DFT results

At the PET-OMAD-S (machine-learned potential) level, a neutral Ga vacancy (site 2 of 3) in InGa3Al2As6 [Pm] (48-atom cell, from the pure elements) shows a formation energy of 3.04 eV.
At the r2SCAN level, neutral v_Ni in GaNi4Zr [F-43m] (24-atom supercell, elemental reference states) shows a formation energy of 1.37 eV.